When Pt on Zr's site in monoclinic ZrO2 [P21/c] (charge +2, spin 1, about C1 symmetry, nucleus: O with 1 Pt at 1.93 Å and 2 Zr at 2.12 to 2.20 Å, 2.66 Å from the atom with the most spin) is calculated with r2SCAN on HSE06 geometries (remark: a lower, rearranged state exists), the ¹⁷O CQ is -7.37 MHz and the spin-up minus spin-down electron count in the atom's Voronoi cell is 0.127 electrons.
When Nb on Mg's site in MgO [Fm-3m] (charge +1, spin 1, about D4h symmetry, nucleus: O with 6 Mg at 2.08 to 2.11 Å, 4.7 Å from the atom with the most spin, mean of 8 alike) is calculated with r2SCAN on HSE06 geometries, the ¹⁷O CQ is -0.05 MHz and the spin-up minus spin-down electron count in the atom's Voronoi cell is 0.001 electrons.